Simulation summary

SrLa$_{2}$Se$_{3}$ (P$\bar{3}$m1)
functional: r2SCAN+rVV10
La–Se nearest-neighbor distance: 3.00 Å
Sr–Se nearest-neighbor distance: 3.09 Å

Rb$_{2}$TiSe$_{2}$S (P$\bar{1}$)
functional: r2SCAN+rVV10
effective mass m$_{n}$* for electrons 3° away from the a axis: 4.9 m_0
effective electron mass at 6° to the [01$\bar{1}$] direction: 45 m_0

Ti$_{8}$FeCo$_{2}$ (C2/m)
functional: r2SCAN meta-GGA
Ti 3d PDOS at E$_{F}$ (states/eV/Ti atom): 0.56
Fe 3d PDOS at E$_{F}$ (states/eV/Fe atom): 0.24
Co 3d PDOS at E$_{F}$ (states/eV/Co atom): 0.34

BaSr$_{3}$Ca$_{8}$ (Cm)
functional: r2SCAN meta-GGA
shear modulus: 7.2 GPa
Young's modulus (Y): 18.5 GPa
Poisson's coefficient ν: 0.29
ρ: 2.08 g/cm^3
bulk modulus B: 14.8 GPa
universal elastic anisotropy index: 3.8

lithium manganese arsenate (LiMnAsO$_{4}$) (Pnma)
functional: r2SCAN+U
m*$_{h}$,b: 7.9 m_0
effective mass of holes in the c direction: 20 m_0
a-axis hole mass m$_{h}$,a: 21 m_0

Tm$_{2}$SiI$_{2}$ (R$\bar{3}$m)
functional: HSE06 hybrid DFT
remark: 4f levels left out
calculated E$_{g}$^dir: 0.91 eV

La$_{3}$AuSiS$_{7}$ (P6$_{3}$)
functional: r2SCAN meta-GGA
B/G ratio: 1.96
compressional wave velocity: 4.68 km/s
transverse sound velocity: 2.58 km/s
average speed of sound: 2.87 km/s
Debye temperature T$_{D}$: 300 K
minimum phonon thermal conductivity: 0.67 W/m·K

ScTi$_{5}$C$_{6}$ (C2/m)
functional: r2SCAN meta-GGA
DOS at E$_{F}$: 0.22 per eV per atom